At the r2SCAN with the gap of HSE06, with independent particles level, delafossite CuRhO2 (R-3m) shows an extinction coefficient κ of the film at a wavelength of 248 nm of 1.51 and an index of refraction of the film at 248 nm of 2.93.
At the DFT-HSE06 level, CuAl$_{2}$GeSiAs$_{5}$ (C2) shows a formation energy from the elements of -0.29 eV atom⁻¹.